We ran DFT-PBEsol on YMnPdGe2 (I-4m2) (lattice parameters set to YMnNiGe2 values) and found that its density of states N(E) averaged over approximately E_F ± 0.2 eV is 0.802 states/eV per atom, its spin polarization P close to the Fermi level is -13.50 % and its highest spin magnetic moment among all atomic sites is 2.824 Bohr magnetons.

We ran rev-vdW-DF2 on Ta4MoIr3 (I4/mmm) and found that its density of states N(E) averaged over approximately E_F ± 0.2 eV is 0.911 states/eV per atom.

When manganese (Mn) (P63/mmc) (15 GPa) is calculated with MS2, the density of states N(E) averaged over approximately E_F ± 0.2 eV is 1.126 states/eV per atom.

When Rh2Mg3 (P-3m1) is calculated with HSE12s, the density of states N(E) averaged over approximately E_F ± 0.2 eV is 0.243 states/eV per atom.

We ran DFT-PBEsol on TiPt2Al5 (I4/mmm) and found that its density of states N(E) averaged over approximately E_F ± 0.2 eV is 0.307 states/eV per atom, its Hill shear modulus is 74.04 GPa, its Young's modulus (Voigt–Reuss–Hill average) is 187.9 GPa, its elastic tensor component C11 is 220.2 GPa, its elastic tensor component C12 is 75.71 GPa and its elastic tensor component C13 is 98.37 GPa.

When AuPd2InSn4 (P-3m1) is calculated with DFT-PBEsol, the density of states N(E) averaged over approximately E_F ± 0.2 eV is 0.388 states/eV per atom.

When Co7Al (Fm-3m) is calculated with DFT (LDA), the density of states N(E) averaged over approximately E_F ± 0.2 eV is 1.463 states/eV per atom, the spin polarization P close to the Fermi level is -58.68 % and the highest spin magnetic moment among all atomic sites is 1.372 Bohr magnetons.

When Y2Cu2In (P4/mbm) (ε_[110] = +0.8%, uniaxial) is calculated with DFT-PBEsol, the density of states N(E) averaged over approximately E_F ± 0.2 eV is 0.776 states/eV per atom, the strain energy E_s is 0.349 meV atom⁻¹ and the uniaxial normal stress (compression negative) is 0.643 GPa.

We ran DFT-PBEsol on FePt2Co (Pmmm) and found that its density of states N(E) averaged over approximately E_F ± 0.2 eV is 1.026 states/eV per atom, its average v_F is 3.056 10⁵ m/s, its spin polarization P close to the Fermi level is -60.10 %, its Hill shear modulus is 108.3 GPa, its Young's modulus (Voigt–Reuss–Hill average) is 282.4 GPa and its highest spin magnetic moment among all atomic sites is 2.918 Bohr magnetons.

We ran DFT-PBEsol on InAl3N2Sb2 (Cmm2) and found that its density of states N(E) averaged over approximately E_F ± 0.2 eV is 0.277 states/eV per atom.

We ran WC on Cu8Si (I4/mmm) (remark: doubtful: the k-mesh, or the interpolation on it, may be too coarse) and found that its density of states N(E) averaged over approximately E_F ± 0.2 eV is 0.272 states/eV per atom.

We ran DFT-HSE06 on ZrNbSi2Sb2 (P4mm) (lattice parameters set to ZrNbSi2As2 values) and found that its density of states N(E) averaged over approximately E_F ± 0.2 eV is 0.174 states/eV per atom.

When Ta4Pd (I4/m) is calculated with DFT-r2SCAN, the density of states N(E) averaged over approximately E_F ± 0.2 eV is 0.840 states/eV per atom.

When Mo2CrRuN4 (P-3m1) is calculated with DFT-r2SCAN, the density of states N(E) averaged over approximately E_F ± 0.2 eV is 0.722 states/eV per atom.

When ZrNb5Ir2 (P-4m2) is calculated with N12, the density of states N(E) averaged over approximately E_F ± 0.2 eV is 0.637 states/eV per atom.

We ran TASK on Co3Si (Fm-3m) (lattice parameters set to Ru3Si values) and found that its density of states N(E) averaged over approximately E_F ± 0.2 eV is 0.927 states/eV per atom, its average v_F is 2.779 10⁵ m/s, its spin polarization P close to the Fermi level is -73.18 % and its highest spin magnetic moment among all atomic sites is 2.154 Bohr magnetons.

We ran LDA (VWN) on CaZn (Pm-3m) and found that its density of states N(E) averaged over approximately E_F ± 0.2 eV is 0.688 states/eV per atom and its average v_F is 5.964 10⁵ m/s.

We ran DFT-PBEsol on Mg2Lu2Pt3 (R-3m) (lattice parameters set to Mg2Sc2Pt3 values) and found that its density of states N(E) averaged over approximately E_F ± 0.2 eV is 0.441 states/eV per atom.

We ran vdW-DF2 on Ti2NbMoSi4 (Pmmm) and found that its density of states N(E) averaged over approximately E_F ± 0.2 eV is 0.556 states/eV per atom.

We ran DFT-r2SCAN on MnCu2Ga (Fm-3m) (started as Fm-3m) and found that its density of states N(E) averaged over approximately E_F ± 0.2 eV is 0.301 states/eV per atom, its average v_F is 8.433 10⁵ m/s, its spin polarization P close to the Fermi level is -10.18 % and its highest spin magnetic moment among all atomic sites is 3.860 Bohr magnetons.

When TiV2N (P4/nmm) is calculated with DFT-HSE06, the density of states N(E) averaged over approximately E_F ± 0.2 eV is 0.547 states/eV per atom.

We ran AM05 on Nb2NiBi (P21/m) (under biaxial strain of +1% in the (010) plane) and found that its density of states N(E) averaged over approximately E_F ± 0.2 eV is 0.842 states/eV per atom.

When NbNiSi (P4/nmm) is calculated with DFT-r2SCAN, the density of states N(E) averaged over approximately E_F ± 0.2 eV is 0.772 states/eV per atom and the relative energy E_rel (reference: Pnma structure) is 32.41 meV atom⁻¹.

When AuAgBr5 (C2/m) ((100) biaxial strain, ε_∥ = +1.6%, ε_⊥ = 0) is calculated with r2SCAN+D3(BJ), the density of states N(E) averaged over approximately E_F ± 0.2 eV is 0.359 states/eV per atom, the strain energy E_s is 2.981 meV atom⁻¹ and the half-trace of the in-plane stress tensor (compression negative) is 0.914 GPa.

We ran HISS on Hf5Fe4Ge (P4/mmm) and found that its density of states N(E) averaged over approximately E_F ± 0.2 eV is 0.281 states/eV per atom.

When SnSTe (Aem2) is calculated with DFT (LDA), the density of states N(E) averaged over approximately E_F ± 0.2 eV is 0.339 states/eV per atom.

When Sr6Pt2Au (P-31m) (under biaxial strain of +1.2% in the (0001) plane) is calculated with optB88-vdW (remark: doubtful: the k-mesh, or the interpolation on it, may be too coarse), the density of states N(E) averaged over approximately E_F ± 0.2 eV is 0.503 states/eV per atom.

We ran AM05 on Mo3Ru3AgAl (Pmm2) (+3% shear strain between [010] and [001]) and found that its density of states N(E) averaged over approximately E_F ± 0.2 eV is 0.962 states/eV per atom.

When Au2CuIn4 (C2/m) (1 GPa) is calculated with DFT-PBEsol, the density of states N(E) averaged over approximately E_F ± 0.2 eV is 0.365 states/eV per atom.

When PbSnHg2Se4 (R3m) is calculated with DFT-r2SCAN, the density of states N(E) averaged over approximately E_F ± 0.2 eV is 0.197 states/eV per atom.

When CuIrI6 (C2/m) is calculated with DFT (LDA), the density of states N(E) averaged over approximately E_F ± 0.2 eV is 0.834 states/eV per atom.

When Cu3Ag3Sn2Sb2 (Pm) is calculated with DFT (LDA) (remark: doubtful), the density of states N(E) averaged over approximately E_F ± 0.2 eV is 0.375 states/eV per atom.